Calculated properties

Tl₃Cu₃Ta₂S₈ in C2 | r²SCAN+rVV10 and r²SCAN | largest shear thickness coupling k2: 0.8 % | largest clamped film e31f: 0.23 C/m² | largest harvesting figure: 0.34 GPa
CsVP2S7 in C2 | r²SCAN and HSE06 | largest shear thickness coupling k2: 7.0 % | largest clamped film e31f: 0.37 C/m² | largest harvesting figure: 1.3 GPa
Tl₂HgSiSe₄ in I-42m | r²SCAN+rVV10 and r²SCAN | largest shear thickness coupling k2: 9.8 % | largest clamped film e31f: 0.74 C/m² | largest harvesting figure: 2.4 GPa
La₂Ag₂O₂SeS in P4mm | DFT (r2SCAN) | largest shear thickness coupling k2: 0.5 % | largest clamped film e31f: 0.19 C/m² | largest harvesting figure: 0.17 GPa
TiGeTe₄ in Cmc2₁ | r²SCAN+rVV10 and r²SCAN | largest shear thickness coupling k2: 3.0 % | largest clamped film e31f: 0.24 C/m² | largest harvesting figure: 0.46 GPa
rippite (KNbSi₂O₇) | DFT (r2SCAN) | largest shear thickness coupling k2: 9.9 % | largest clamped film e31f: 0.60 C/m² | largest harvesting figure: 4.7 GPa
ordered Cd₀.₅Zn₀.₅O in Cmc2₁ | DFT (r2SCAN) | largest shear thickness coupling k2: 14.5 % | largest clamped film e31f: 1.29 C/m² | largest harvesting figure: 14.1 GPa
Al₅As₂PSe₃ in Pmm2 | DFT (r2SCAN) | largest shear thickness coupling k2: 1.1 % | largest clamped film e31f: 0.16 C/m² | largest harvesting figure: 0.32 GPa